Computed values

1. Ca₃LaNi₈ in R3m, No. 160, neutral Va(Ni) center (site 1 of 4), 36 atoms/cell: LDA density of electronic states g(E) within roughly 0.4 eV on either side of the Fermi level 0.779 states/eV per atom
2. Sc2S in P63/mmc, (10-10) surface, 14.8 Å film: HSE06 (remark: doubtful: it includes the strain energy of another functional's geometry) surface energy σ 1.26 J m⁻²
3. TaV2N in C2/m, (001) surface, 11.3 Å film: LDA (remark: doubtful) work function 3.84 eV
4. Hf5Se7Te3 in P3m1, Sn substituting for Hf (site 5 of 5), 1 in 15: rVV10 density of electronic states g(E) within roughly 0.4 eV on either side of the Fermi level 0.243 states/eV per atom
5. WTe₂ (tungsten telluride) in P6̄m2, No. 187, 2D sheet, 1L nanosheet: vdW-DF-cx ionization potential 4.74 eV
6. Nb₅WMn₄(110) surface in P4/mmm, No. 123, 8.7 Å thick film: MACE-MPA-0 (machine-learned potential) surface energy σ 2.14 J m⁻²
7. Yb₂CoNi₃Si₄ in C222, No. 21: MACE-MPA-0 (machine-learned potential) atomic volume 15.1 Å^3/atom
8. CoAgCu₄(110) surface in P4mm, No. 99, 5.5 Å thick film: HSE06 work function 4.32 eV
9. SrZrAs₂O₈ in C2/m, No. 12: HSE06 calculated band-gap energy 5.41 eV
10. MgTaRuIr in F4̄3m, No. 216, neutral Ta(Ru) center, relative to the pure elements, supercell of 32 atoms: MACE-MPA-0 (machine-learned potential) ΔEf 2.34 eV
11. Sn₃Ge₄(100) surface in C2/m, No. 12, slab thickness 14.1 Å, H-passivated: HISS calculated band-gap energy 0.75 eV
12. Ti₂SiGe₃ in C222, No. 21, neutral Va(Ge) center (10-fold site), relative to the pure elements, supercell of 36 atoms: r²SCAN+rVV10 (remark: doubtful: it includes the strain energy of another functional's geometry) ΔEf 1.62 eV
13. ScPd₁₄Ag in P4/mmm, No. 123, neutral Va(Pd) center (site 5 of 5), 32 atoms/cell: HSE06 density of electronic states g(E) within roughly 0.4 eV on either side of the Fermi level 0.769 states/eV per atom
14. Mo₂STe₃ in C2/m, No. 12, 2D sheet, 1L nanosheet: HISS+SOC calculated direct band gap 1.371 eV
15. Ba₉SrCa₂ in P4/mmm, No. 123, neutral Ba(Ca) center, 24 atoms/cell: r2SCAN average outward breathing displacement of the defect's nearest neighbours 0.074 angstrom, displacement d_max of the most displaced host atom 0.079 angstrom
16. Cs₃PtO₄ in I4/mmm, No. 139, F(O) center, 1 out of 16: r2SCAN substitution energy E_sub -2.93 eV
17. Nb2W2SeTe7 in P3m1, Sb substituting for Te (site 6 of 7), 1 in 21: rev-vdW-DF2 substitution energy E_sub 1.25 eV
18. NiRhF6 in R-3, Mg substituting for Ni, 1 in 4: r2SCAN length of lattice vector a 4.932 angstrom, c 13.49 angstrom, ⟨dNN⟩ (dopant site, 6-fold coordination) 1.976 angstrom, relative variation of the volume per atom 0.795 %
19. ZrPd₁₄Bi in P4/mmm, No. 123, neutral Nᵢ center, relative to the pure elements, supercell of 32 atoms: MACE-MPA-0 (machine-learned potential) ΔEf 1.64 eV
20. Mg2Pb3S5 in C2/m, Na substituting for Mg, 1 in 6: HSE06 calculated max. energy gap near EF 0.876 eV, calculated E_gap (HOMO-LUMO) 0.000 eV
21. B11 TiAg in P4/nmm, No. 129, Ta(Ti) center, 1 out of 16: r2SCAN substitution energy E_sub 0.53 eV
22. SnTe2 in Pa-3: optPBE-vdW (remark: doubtful: the average over energy may be far from the value at the Fermi level itself, and can even change the other way) density of electronic states g(E) within roughly 0.4 eV on either side of the Fermi level 0.461 states/eV per atom
23. Al₂MoO₆ in P4₂/mnm, No. 136: PBEsol formation energy -2.57 eV/atom
24. AgPt₃AlGa in Pmc2₁, No. 26: r2SCAN density of electronic states g(E) within roughly 0.4 eV on either side of the Fermi level 0.301 states/eV per atom, energy of mixing ΔE_mix (reference states: Ag₄AlGa and Pt₄AlGa, both in space group Pmc21) -61.57 meV/atom